formula, symmetry, case, functional, remark, Te 3d core-level binding energy shift relative to substitutional Te on the Si site in charge state +2 [eV], final-state screening term in ΔEB(Te 3d) relative to Te_Si(q = +2) [eV]
diamond cubic Si, Fd-3m, "Te_Si–O_i center, charge 0, atom: Te with 4 Si at 2.60 to 2.69 Å and 1 O at 3.05 Å, part of the defect", r2SCAN ΔSCF, "such values missed their lab check, which had only other elements; one k-point can split like atoms by about 0.3 eV; less sure, as charge may have moved towards the hole", -1.35, -0.14